Computed values

transition-state theory on optB88-vdW//r2SCAN+rVV10 run on bare (111) face of copper, Si(NCO)4 adsorbed on a full inhibitor layer of aniline (bound by aniline → C6H6N* + ½ H2; 5.4 per nm²), less one molecule per cell,, cell footprint 1.48 nm², gas pressure set to 10 Pa (remark: not checked against measurements; with estimated vibrations) finished: common logarithm of the fraction of sites occupied by the intact molecule at equilibrium at 250 °C, disregarding reactions = -8.8